Compound & Symmetry & Case & Theory & Remark & Result \\
\hline
gaseous PdO & - & name: palladium monoxide & CCSD(T)//ωB97X-D3(BJ) & not checked against measurements & VIE 8.86 eV; AIE 8.80 eV; vertical electron affinity (VEA) 1.82 eV; electron affinity (adiabatic) 1.83 eV; vertical detachment energy (VDE) of the anion 1.82 eV \\
equilibrium in water between reactants [TeO(OH)₅]⁻ + HF and products [TeOF(OH)₄]⁻ + H₂O & - & - & PBE0-D3(BJ)/SMD//B3LYP-D4 with no outer waters & not checked against measurements, and ωB97M-V/SMD's mean absolute error on binding constants is 8.1 log units & base-10 logarithm of the equilibrium constant at 25 °C 7.0 \\
amorphous TiO₂ with 4.1×10¹⁴ OH/cm² & - & reaction O-H* + MoO2Cl2 → O-MoO2Cl* + HCl at a full inhibitor layer of butanethiol (bound by BuSH + OH* → C4H9S* + H2O; 2.7 per nm²), less one molecule per cell,, 1.46 nm² cell, gas at 10 Pa & transition-state theory on optB88-vdW//r2SCAN+rVV10 & not checked against measurements; one patch of a glass that a learned potential made; with estimated vibrations & log10 of the rate constant from the adsorbed state in s⁻¹ at 400 °C 4.6 \\
H/Si(001)-(2×1), H-covered everywhere but the reaction site & - & reaction Si2H6(g) → SiH3* + SiH3* (dissociative adsorption; SiH3 goes to the Si atom and SiH3 to the Ge atom) at the two atoms of one dimer (bare Si and bare Ge), 2.36 nm² cell & r2SCAN+rVV10 & - & R(Si-Si) in the transition-state geometry, new bond 3.29 Å; R(Si-Ge) in the transition-state geometry, new bond 2.73 Å; TS bond length of the Si–Si bond that is cleaved 2.53 Å; lower bound on the imaginary vibrational wavenumber of the transition state 109 cm-1 \\
reaction CCCHCHCC* → CHCHCC* + C2* on Si/Ti-terminated C54-TiSi2(131) (axes a < b < c) & - & - & r2SCAN+rVV10//rev-vdW-DF2 & not checked against measurements & reaction energy for separately adsorbed reactants and products 0.08 eV \\
the reaction Ti(NH2)(Cp)* + H* → Ti(NH2)* + CpH* on N/Ti-terminated TiN(100) & - & - & optB88-vdW//rev-vdW-DF2 & this method puts whole depositions too far uphill & reaction energy for separately adsorbed reactants and products 2.29 eV \\
tetragonal BaTiO3 & P4mm & Y on Ba's site, in the growth that favours it most, with chemical potentials relative to the elements of -2.44 eV for Y and -1.67 eV for Ba & r2SCAN with HSE06 band edges + a hydrogenic model with r2SCAN's band mass & the perfect host is probably unstable at 0 K; not checked against measurements & E_form at the VBM (q = 0) 0.44 eV \\
*CH₃CHNCH₃ → *CH₃CNCH₃ + *H on RuAl(100) (Al-terminated) & - & - & RPBE//rev-vdW-DF2 & - & reaction barrier measured from the adsorbed reactant 0.35 eV; apparent activation barrier, referenced to the gas-phase reactant -0.17 eV \\
electron-attachment-induced fragmentation of vapor-phase GeHBr into GeBr⁻ and neutral H & - & - & r2SCAN-D4//ωB97X-D3(BJ) & not checked against measurements & minimum energy thermochemically required for the reaction at 0 K 1.22 eV \\
gas-phase dissociative electron attachment e⁻ + GeCl2(OtBu) → GeCl2⁻ + OtBu & - & - & PBE0-D3(BJ)//ωB97X-D3(BJ) & not checked against measurements & minimum energy thermochemically required for the reaction at 0 K 0.25 eV \\
dissociative electron capture by gaseous CuHCl to give CuH + Cl⁻ & - & - & PBE0-D3(BJ)//ωB97X-D3(BJ) & not checked against measurements & minimum energy thermochemically required for the reaction at 0 K -0.97 eV \\
Al(CH₃)₂Cl* on Al/Ir-terminated IrAl(110) & - & - & optB88-vdW//rev-vdW-DF2 & the same calculation in rev-vdW-DF2 missed its lab check & Ead (negative = bound) -1.87 eV; formation energy relative to Al(s), CH₄(g), HCl(g) and H₂(g) -1.94 eV \\
C in place of one Rh atom in the top plane of the Rh(110) surface & - & C relaxes off the site & rev-vdW-DF2 & - & h_C above the clean-surface top atomic plane -1.03 Å; Δr(C) relative to the lattice site 1.67 Å; distance between C and the closest Rh atom 1.93 Å; C Bader charge -0.46 e; maximum host-atom displacement Δr_max 0.21 Å \\
IGZO & P2/m & Li–W defect pair (Li_Zn–W_In), Ga and Zn ordered in rows, charge +2, on the In site with 6 O at 2.15 to 2.21 Å & r²SCAN & such values missed their lab check, which had only other elements & In 3d XPS binding energy shift from the pristine host (initial-state approximation, one atom 3.1 Å away from the defect center) 1.05 eV; Zn 2p XPS binding energy shift from the pristine host (initial-state approximation, one atom 3.7 Å away from the defect center) 0.43 eV; In 3d XPS binding energy shift from the pristine host (initial-state approximation, one atom 3.8 Å away from the defect center) 0.86 eV; Zn 2p XPS binding energy shift from the pristine host (initial-state approximation, one atom 4.1 Å away from the defect center) 0.33 eV; Ga 2p XPS binding energy shift from the pristine host (initial-state approximation, one atom 4.6 Å away from the defect center) 0.19 eV; Ga 2p XPS binding energy shift from the pristine host (initial-state approximation, one atom 4.9 Å away from the defect center) 0.50 eV \\
Σ3 (111)[1-10] symmetric tilt grain boundary in diamond-cubic C & - & - & GGA-PBEsol & not checked against measurements & grain boundary energy per unit area 0.098 J m⁻² \\
gas-phase dissociative electron attachment e⁻ + Mo(CO)4(SMe2) → Mo(CO)3(SMe2)⁻ + CO & - & - & ωB97M-V//ωB97X-D3(BJ) & not checked against measurements & minimum energy thermochemically required for the reaction at 0 K 0.68 eV \\
otherwise H-covered Ge(001)-2×1 with its in-plane lattice constant strained by +1.5% & - & reaction Cl* + H* → HCl(g) (recombinative desorption; both atoms leave one Ge atom) with both atoms from the first of two neighbouring top atoms that aren't dimerised (GeH-Cl and GeH-H), 2.64 nm² cell & rev-vdW-DF2//r2SCAN+rVV10 & not checked against measurements & ΔE_rxn (separated products) 1.21 eV; energy of reaction to the adsorbed products (desorption not included) 1.01 eV; desorption energy E_des (gaseous product) 0.20 eV \\
Gd,Ti-codoped polar orthorhombic (Pca2_1) HfO₂ with Gd on 12.5% and Ti on 6.25% of the cation sites and compensating vacancies on 3.12% of the O sites & - & stress-free, one quasi-random Hf26Gd4Ti2O62 cell, uniform polarization reversal with the polar and spacer layers swapping roles & LDA & the same calculation in r2SCAN+rVV10 missed its lab check; the polar phase is strongly distorted; real films switch at far lower fields & intrinsic switching field from the maximum slope of the energy path, forward 16.7 MV/cm; Ec (intrinsic, max. path slope, backward) 2.4 MV/cm \\
clean molybdenum (110) surface & - & reaction HexSH → C6H13S* + H* (by S-H scission; HexSH = hexanethiol), 1.12 nm² cell & optB88-vdW//r2SCAN+rVV10 & not checked against measurements & reaction energy to the adsorbed products, relative to the separated reactants -3.64 eV \\
monoclinic zirconium dioxide & P2₁/c & C interstitial (Cᵢ), charge +3, spin 1/2, about C1 symmetry & DD-PBE0 on HSE06 geometries & this charge is never the stable one & N↑ − N↓ summed over all C atoms 0.58 electrons; N↑ − N↓ summed over all O atoms 0.36 electrons; N↑ − N↓ summed over all Zr atoms 0.05 electrons \\
monoclinic P21/c Hf₀.₅Zr₀.₅O₂ with 6.25% cation-site Al doping and 1.56% of O sites vacant for charge compensation & - & clamped to the polar phase's (001) plane at -1% biaxial strain, in its own lowest orientation, one quasi-random Hf15Zr15Al2O63 cell & r2SCAN+rVV10 & not checked against measurements & minimum pseudocubic lattice parameter 4.969 Å; bpc (apc ≤ bpc ≤ cpc) 5.188 Å; max(apc, bpc, cpc) 5.297 Å \\
diamond cubic Si & Fd-3m & C on Si's site next to interstitial Cl, charge -1, atom: C with 3 Si at 1.89 to 1.90 Å, part of the defect & r2SCAN ΔSCF & such values missed their lab check; one k-point can split like atoms by about 0.3 eV & C 1s core-level binding energy shift relative to substitutional C on the Si site in charge state 0 -2.32 eV; initial-state component of the C 1s XPS chemical shift, referenced to carbon substituting for silicon in the 0 charge state -2.02 eV; core-hole screening contribution to the C 1s binding-energy shift with respect to substitutional C_Si with charge 0 -0.30 eV \\
α-quartz SiO₂(0001) with a geminal silanol density of 9.7 nm⁻² & - & etch step (*O)2SiF2 + MeOH(g) → (*O)SiF2(OCH3) + *OH (MeOH breaking the Si-O back bond), 1.44 nm² cell & transition-state theory on HSE06-D3(BJ)//r2SCAN+rVV10 with a CCSD(T) cluster correction & r2SCAN+rVV10 missed its lab check on barriers; a higher saddle may lie on the way & log base 10 of the number of barrier crossings per second per open site from the gas at 250 °C and 1 Torr -6.0; log base 10 of the number of barrier crossings per second per open site from the gas at 600 °C and 1 Torr -3.1; log10 of the rate constant in s⁻¹ for reaction from the adsorbed state at 25 °C -12.2; log10 of the rate constant in s⁻¹ for reaction from the adsorbed state at 250 °C -2.1; log10 of the rate constant in s⁻¹ for reaction from the adsorbed state at 600 °C 3.2 \\
polar o-ZrO₂ co-doped with cation-site Ta (12.5%) and anion-site N (6.25%) & - & stress-free, one quasi-random Zr28Ta4O60N4 cell & r²SCAN & - & mean static relative permittivity at constant strain 27.3; static relative permittivity εr along the long axis a at constant strain 22.6; ε22(0), electronic plus ionic, at fixed strain 28.7; κ along the polar axis c (static, fixed strain) 30.7 \\
amorphous In-Ga oxide (In:Ga = 1:1) & - & O atom (bonded to 2 In and 1 Ga; to 4 In without the defect; 1.97 Å from the defect) at an O vacancy (charge +2; the missing O was bonded to 1 In and 2 Ga; nearest metals Ga at 1.8 Å, In at 2.3 Å, Ga at 2.7 Å, Ga at 2.8 Å and In at 3.2 Å) & LAK on r2SCAN geometries & such values missed their lab check; a learned potential made the glass; includes a lasting rearrangement of the glass & NQCC C_Q for ¹⁷O 3.10 MHz \\
gas-phase dissociative electron attachment e⁻ + TiCpBr2 → TiBr2⁻ + Cp & - & - & B2GP-PLYP-D3(BJ)//ωB97X-D3(BJ) & not checked against measurements; a ground state's spin is unsure & minimum energy thermochemically required for the reaction at 0 K 2.80 eV \\
a-InGaZnO (In:Ga:Zn = 5:1:6) & - & In atom (neighbours O at 2.03, 2.07, 2.09 and 2.10 Å; nearest metal Zn at 3.23 Å; 2.64 Å from the defect) at interstitial H (charge +1; as a hydroxyl; nearest metals Zn at 2.5 Å, Zn at 2.6 Å, In at 2.6 Å, In at 2.6 Å and In at 2.8 Å) & r²SCAN & such values missed their lab check, which had only other elements; a learned potential made the glass & ¹¹⁵In quadrupole coupling C_Q (eQV_zz/h) -142 MHz; η (EFG) 0.66 \\
bare Ta(110) & - & surface Ta atom (bonded to 10 Ta, and to O of the adsorbate; level with the adsorbate-free surface's top heavy atom; one of 3 alike) beside reacted acetic acid (split into C2H3O (on Ta) and OH (on Ta)), coverage 0.81 per nm² & r2SCAN+rVV10 & other products may be lower & min. Ta-Ta bond distance 2.77 Å; longest Ta–Ta bond length 3.40 Å; Ta–O(ads) bond length 2.20 Å \\
the gas-phase dissociation SbF2 → SbF + F & - & - & ωB97M-V//ωB97X-D3(BJ) & not checked against measurements & bond strength (BDE, 0 K) 4.50 eV \\
gas-phase reaction TaF4(NMe2) → TaHF4 + MeN=CH2 & - & - & transition-state theory on r2SCAN-D4//PBE0-D3(BJ) & not checked against measurements; the saddle lies below the separated products & common logarithm of the unimolecular rate coefficient in the high-pressure limit (s⁻¹), 200 °C -7.4; common logarithm of the unimolecular rate coefficient in the high-pressure limit (s⁻¹), 300 °C -3.8; common logarithm of the unimolecular rate coefficient in the high-pressure limit (s⁻¹), 400 °C -1.3 \\
aqueous cleavage of the Si-Si bond of SiH2(OH)-SiH2PH2 (a cluster model of phosphorus-doped silicon) by OH⁻ & - & 3 further explicit waters, etchant at 1 mol/L, associative path & DLPNO-CCSD(T)/CBS//B3LYP-D4 plus ωB97M-V/SMD solvation & this method missed its lab check & maximum Gibbs energy rise from the reactants or any minimum to a later transition state at 25 °C 60.6 kJ mol⁻¹; log₁₀(k_TST/s⁻¹) per bond (25 °C, [etchant] = 1 M) 2.2 \\
fluorine adatom on the aluminum-terminated Al₃Ti(110) surface & - & - & rev-vdW-DF2 & this method missed its lab check on binding energies & harmonic Gibbs free energy of adsorption at 10 Pa and 200 °C -4.38 eV; harmonic Gibbs free energy of adsorption at 10 Pa and 300 °C -4.17 eV; harmonic Gibbs free energy of adsorption at 10 Pa and 400 °C -3.96 eV \\